Calculated properties

When trigonal AlGa2In3N6 (space group P3m1, trigonal) is calculated with PBE, the lattice constant a is 3.379 Å, the lattice constant c is 16.62 Å, the density is 6.012 g/cm³ and the mean distance to the nearest neighbour is 2.011 Å.
We ran PBEsol on Zn4Te3S (space group Cc) (P1 order with 42% unlike pairs) and found that its hole mass (harmonic mean over directions) is 0.233 m_e and its energy relative to the Cm order is -4.080 meV/atom.
When tetragonal Cu10Hg2S13Sb4 (space group I-42m, tetragonal) is calculated with PBEsol, the lattice constant a is 10.29 Å, the lattice constant c is 10.65 Å, the density is 5.718 g/cm³, the mean distance to the nearest neighbour is 2.298 Å, the shortest distance from Cu to its first shell of neighbours is 2.229 Å and the longest distance from Cu to its first shell of neighbours is 2.286 Å.
When In2GeSiO7 (space group Cm) (-3% biaxial strain in the (001) plane, other dimensions held) is calculated with HSE06@PBE, the calculated band gap is 4.42 eV.
When trigonal ordered WS0.75Se1.25 (space group P3m1, trigonal) (+2% (0001) biaxial strain) is calculated with LDA, the calculated smallest direct gap is 1.010 eV.
When tetragonal AgCu2Ga (space group P4/mmm, tetragonal) (+1% (001) biaxial strain) is calculated with r²SCAN, the calculated band gap is 0.00 eV.
We ran PBE on monoclinic O6Si2Zr (space group C2, monoclinic) (uniaxial [100] strain of -1%) and found that its volume is 16.3 Å³/atom.
When orthorhombic FeHO2 (space group Pmn21, orthorhombic) (+2.25% shear, axes [100] and [001]) is calculated with LDA, the mean distance to the nearest neighbour is 1.367 Å, the shortest distance from Fe to its first shell of neighbours is 1.888 Å and the longest distance from Fe to its first shell of neighbours is 1.903 Å.
We ran r2SCAN+rVV10 on monoclinic ordered MoSSe0.75Te0.25 (space group Pm, monoclinic) and found that its energy of formation is -0.84 eV/atom.
We ran PBE+D3(BJ) on monoclinic Br2I2InLi (space group P2/m, monoclinic) (-1% (100) biaxial strain) and found that its energy relative to the unstrained cell is 1.087 meV/atom and its mean in-plane stress, positive in tension is -0.505 GPa.
We ran AM05 on monoclinic LaLuNbO8Ta (space group P2, monoclinic) (+1% (010) biaxial strain) and found that its mean electron mass is 2.80 m_e.
When GeSi2N4 (space group Pm) (+1% biaxial strain in the (001) plane) is calculated with PBE, the hole mass (harmonic mean over directions) is 1.167 m_e and the mean in-plane stress, positive in tension is 3.917 GPa.
We ran HSE06@PBE on rhombohedral ordered In0.5Al0.5Sb (space group R3m, rhombohedral) and found that its calculated smallest direct gap is 0.775 eV.
We ran PBEsol on ZrTiN2 (space group P4/mmm) and found that its density of states within about 0.2 eV of the Fermi level is 0.406 states/eV per atom, its mean Fermi velocity is 7.460 10⁵ m/s and its energy relative to the C2/m structure is 16.03 meV/atom.
We ran PBEsol on tetragonal CdTe3Zn2 (space group I-4m2, tetragonal) and found that its lattice constant a is 4.386 Å, its lattice constant c is 18.68 Å, its density is 5.784 g/cm³, its mean distance to the nearest neighbour is 2.665 Å, its shortest distance from Zn to its first shell of neighbours is 2.639 Å and its longest distance from Zn to its first shell of neighbours is 2.645 Å.
When rhombohedral AsCd2Li2N (space group R3m, rhombohedral) is calculated with PET-OMat-S (machine-learned potential), the energy of formation is -0.15 eV/atom.
We ran PBE on Sr2ZrHfO6 (space group Amm2) and found that its mean electron mass is 0.59 m_e.
We ran PBEsol on tetragonal Cu8O3S (space group P-42m, tetragonal) (uniaxial [110] strain of -2%) and found that its hole mass (harmonic mean over directions) is 0.325 m_e, its energy relative to the unstrained cell is -0.029 meV/atom and its uniaxial stress, positive in tension is 0.045 GPa.
When tetragonal Ni2SiTa (space group P4mm, tetragonal) is calculated with PBE, the density of states within about 0.2 eV of the Fermi level is 0.743 states/eV per atom, the mean Fermi velocity is 3.544 10⁵ m/s, the shear modulus (Hill average) is 39.64 GPa, the Young's modulus (Hill average) is 111.5 GPa, the Poisson's ratio (Hill average) is 0.406 and the longitudinal speed of sound in a polycrystal is 4.874 km/s.
We ran rVV10 on 1T-CrSe2 (uniaxial [11-20] strain of +1%) and found that its lattice constant a is 3.558 Å, its lattice constant c is 5.698 Å, its density is 5.548 g/cm³, its mean distance to the nearest neighbour is 2.512 Å, its shortest distance from Se to its first shell of neighbours is 2.512 Å and its longest distance from Se to its first shell of neighbours is 2.519 Å. In the lab, unstrained CrSe2 (octahedral coordination, P-3m1) shows a = 3.399, c = 5.915 Å.
We ran PET-OMat-S (machine-learned potential) on orthorhombic As2TiW (space group Imm2, orthorhombic) and found that its volume is 16.6 Å³/atom.
When monoclinic CoPtSi2Ti2 (space group P21/m, monoclinic) is calculated with PBE (remark: doubtful: it includes the strain energy of another functional's geometry), the energy of formation is -0.90 eV/atom.
When SrZn2N2 (space group P2/m) (+1.6% uniaxial strain along [100]) is calculated with LAK, the density of states within about 0.2 eV of the Fermi level is 0.157 states/eV per atom.
We ran PBE on tetragonal HfPtRuSi2 (space group I-4m2, tetragonal) (remark: without LO-TO splitting) and found that its top optical phonon is 558 cm-1.